{"compound": "ScPd6Cu", "space_group": "P4/mmm", "method": "DFT (r2SCAN)", "imaginary part of the interband dielectric function at 3 eV": 13, "imaginary part of the interband dielectric function at 5 eV": 6.4}
{"compound": "Y3AuZn8", "space_group": "R3m", "method": "DFT (r2SCAN)", "imaginary part of the interband dielectric function at 3 eV": 12, "imaginary part of the interband dielectric function at 5 eV": 7.6}
{"compound": "BaMgGa3", "space_group": "I-4m2", "method": "DFT (r2SCAN)", "imaginary part of the interband dielectric function at 3 eV": 16, "imaginary part of the interband dielectric function at 5 eV": 5.0}
{"compound": "Cr2EuAs2", "space_group": "I4/mmm, No. 139", "method": "DFT (r2SCAN)", "imaginary part of the interband dielectric function at 0.5 eV": 41, "imaginary part of the interband dielectric function at 0.75 eV": 26, "imaginary part of the interband dielectric function at 1 eV": 18, "imaginary part of the interband dielectric function at 1.25 eV": 12, "imaginary part of the interband dielectric function at 1.5 eV": 11, "imaginary part of the interband dielectric function at 2 eV": 9.2}
{"compound": "Au2Nb4CN", "space_group": "P-3m1, No. 164", "method": "DFT (r2SCAN)", "imaginary part of the interband dielectric function at 3 eV": 18, "imaginary part of the interband dielectric function at 5 eV": 8.9}
{"compound": "Zr5C3As2", "space_group": "R-3m, No. 166", "method": "DFT (r2SCAN)", "imaginary part of the interband dielectric function at 0.5 eV": 14, "imaginary part of the interband dielectric function at 0.75 eV": 9.2, "imaginary part of the interband dielectric function at 1 eV": 8.4, "imaginary part of the interband dielectric function at 1.25 eV": 11, "imaginary part of the interband dielectric function at 1.5 eV": 15, "imaginary part of the interband dielectric function at 2 eV": 17}
{"compound": "AuRh2Sc2", "space_group": "P4/mbm, No. 127", "method": "DFT (r2SCAN)", "imaginary part of the interband dielectric function at 3 eV": 14, "imaginary part of the interband dielectric function at 5 eV": 9.5}
{"compound": "IrRu2W", "space_group": "Ama2, No. 40", "method": "DFT (r2SCAN)", "imaginary part of the interband dielectric function at 0.5 eV": 102, "imaginary part of the interband dielectric function at 0.75 eV": 53, "imaginary part of the interband dielectric function at 1 eV": 35, "imaginary part of the interband dielectric function at 1.25 eV": 35, "imaginary part of the interband dielectric function at 1.5 eV": 38, "imaginary part of the interband dielectric function at 2 eV": 40}
{"compound": "Cu2MgCa", "space_group": "Pnma, No. 62", "method": "DFT (r2SCAN)", "imaginary part of the interband dielectric function at 3 eV": 5.0, "imaginary part of the interband dielectric function at 5 eV": 2.7}
{"compound": "Ni4CaGe", "space_group": "Cmmm, No. 65", "method": "DFT (r2SCAN)", "imaginary part of the interband dielectric function at 0.5 eV": 106, "imaginary part of the interband dielectric function at 0.75 eV": 66, "imaginary part of the interband dielectric function at 1 eV": 43, "imaginary part of the interband dielectric function at 1.25 eV": 29, "imaginary part of the interband dielectric function at 1.5 eV": 25, "imaginary part of the interband dielectric function at 2 eV": 18}
{"compound": "Zn5Ir", "space_group": "Cmmm, No. 65", "method": "DFT (r2SCAN)", "imaginary part of the interband dielectric function at 0.5 eV": 32, "imaginary part of the interband dielectric function at 0.75 eV": 38, "imaginary part of the interband dielectric function at 1 eV": 47, "imaginary part of the interband dielectric function at 1.25 eV": 32, "imaginary part of the interband dielectric function at 1.5 eV": 18, "imaginary part of the interband dielectric function at 2 eV": 18}
{"compound": "Y4Rh2Ag", "space_group": "R-3m", "method": "DFT (r2SCAN)", "imaginary part of the interband dielectric function at 0.5 eV": 45, "imaginary part of the interband dielectric function at 0.75 eV": 29, "imaginary part of the interband dielectric function at 1 eV": 23, "imaginary part of the interband dielectric function at 1.25 eV": 20, "imaginary part of the interband dielectric function at 1.5 eV": 18, "imaginary part of the interband dielectric function at 2 eV": 11}